Calculated properties

## Tl2Mo2TeO9 (P21/c, no. 14)
r2SCAN+rVV10 results
net magnetic moment μ: 0.0 μB/atom

## RbCu2Sb2 (100) (C2/m, no. 12), slab: large
the study of adsorption in HSE06+D4 (starting from r2SCAN's structures) results
H2O adsorption energy (HSE06+D4): -0.65 eV
NH3 adsorption energy (HSE06+D4): -0.52 eV
E_ads(H2O) − E_ads(NH3) (HSE06+D4): -0.126 eV

## Ti3AsN (Cmcm, no. 63)
DFT (r2SCAN) results
mass per unit volume: 5.83 g/cc
energy relative to competing phases: -34 meV per atom
cohesion energy: 5.74 eV per atom
DOS at E_F: 0.44 per eV per atom

## Ca6Cd2O (C2/m, no. 12)
r2SCAN+rVV10 results
E_form: -0.8 eV per atom

## Th5C4F (31-2) (C2/m, no. 12)
DFT (r2SCAN) results
surface energy σ: 1.1 J m-2

## BeHf6N4 (Cmcm, no. 63)
DFT (r2SCAN) results
rigidity modulus: 132 GPa
Young's modulus: 328 GPa

## CaNi5Si3 (Cmcm, no. 63)
DFT (r2SCAN) results
mass per unit volume: 5.67 g/cc
energy relative to competing phases: -16 meV per atom
cohesion energy: 4.97 eV per atom
DOS at E_F: 0.43 per eV per atom

## orthorhombic BaSi2 (210)
DFT (r2SCAN) results
surface energy σ: 0.5 J m-2

## In3GaTe4 (I-42m, no. 121)
r2SCAN+rVV10 results
mass per unit volume: 6.19 g/cc
energy relative to competing phases: 76 meV per atom
cohesion energy: 2.98 eV per atom
DOS at E_F: 0.03 per eV per atom

## LaNb3O9 (P21/m, no. 11)
hybrid DFT (HSE06) results
E_form: -2.9 eV per atom

## TmCu2Ge2 (I4/mmm, no. 139)
DFT (r2SCAN) results
rigidity modulus: 60 GPa
Young's modulus: 154 GPa

## Ca7MgPd8Te8O48 (P-3, no. 147)
r2SCANh results
atomic volume: 13 Å^3/atom

## Ti3V2Mn3 (Immm, no. 71)
DFT (r2SCAN) results
mass per unit volume: 6.25 g/cc
energy relative to competing phases: 45 meV per atom
cohesion energy: 4.24 eV per atom
DOS at E_F: 0.77 per eV per atom

## Ho2ZnS4 (Pnma, no. 62)
DFT (r2SCAN) results
remark: 4f moments left out
net magnetic moment μ: 0.0 μB/atom

## Ga4GeSb2Se (110) (I-4, no. 82)
r2SCAN+rVV10 results
surface energy σ: 0.8 J m-2

## Ho3Tl (Pm-3m, no. 221)
DFT (r2SCAN) results
remark: 4f moments left out
max. atomic moment: 0.37 μ_B
magnetisation μ_0M: 0.17 T
absolute spin polarisation at the Fermi level: 43 %
energy gain of the FM state over the most stable alternative spin configuration: 17 meV per magnetic atom

## CuIr2O6 (P321), (12-31) surface
DFT (r2SCAN) results
surface energy σ: 1.6 J m-2

## CrZr8Ge7O32 (I-4, no. 82)
hybrid DFT (HSE06) results
mass per unit volume: 6.00 g/cc
energy relative to competing phases: 13 meV per atom

## Ti2NbC2 (C2/c, no. 15)
r2SCAN, for its lowest face results
surface energy: 2.02 J m-2
work function Φ: 3.84 eV

## Ca2AuGa5 (Amm2, no. 38)
DFT (r2SCAN) results
net magnetic moment μ: 0.0 μB/atom

## CaY2O4 (Fd-3m, no. 227)
r2SCAN+rVV10 results
E_form: -3.7 eV per atom

## Ta4Nb3Co6 (R-3m, no. 166)
DFT (r2SCAN) results
atomic volume: 14 Å^3/atom

## Ti2VMo2 (001) (I4/mmm, no. 139)
the study of adsorption in HSE06+D4 (starting from r2SCAN's structures) results
HSE06-D4 E_ad of H: -1.00 eV
HSE06-D4 E_ad of N: -3.36 eV
HSE06+D4 adsorption energy difference (H minus N): 2.36 eV

## La2Pd5Au12 (R-3m, no. 166)
DFT (r2SCAN) results
E_form: -0.4 eV per atom

## GaSb3O6 (Cmc21, no. 36)
hybrid DFT (HSE06) results
calculated smallest direct gap: 4.03 eV

## Ag2GeS3 (Cmc21, no. 36)
HSE06 with spin-orbit coupling where it matters, at 300 K results
hole density-of-states effective mass (HSE06): 1.62 m_0

## Mg17Zn9NiO27 (R3m, no. 160)
DFT (r2SCAN) results
B_0: 177 GPa

## IrAl3 (P63/mmc), (10-10) surface
RPBE results
ΔE_ads of undissociated H2O at the RPBE level: -0.43 eV

## Sr3Ti3O8 (P4/mmm), (001) surface
DFT (r2SCAN) results
non-dissociative H2 adsorption energy with the r2SCAN functional: -0.22 eV

## Ba2YV3O11 (P21/c, no. 14)
r2SCAN+U results
rigidity modulus: 28 GPa
Young's modulus: 74 GPa

## magnesite (MgCO3) (R-3c)
r2SCAN+U results
E_form: -2.3 eV per atom
experimental value: formation enthalpy = -2.2714 eV/atom (magnesite, 298.15 K)

## CuAl3As2Se2 (P-4m2, no. 115)
r2SCAN+rVV10 results
conduction-band density of states effective mass: 1.14 m_0
hole density-of-states effective mass: 2.39 m_0
smallest vertical gap to the next band up among states near the conduction band edge: 0.00 eV
electron effective mass in the lightest direction: 0.32 m_0
electron effective mass in the heaviest direction: 1.85 m_0
energy separation between the CBM and the opposite-spin conduction band edge: 0.00 eV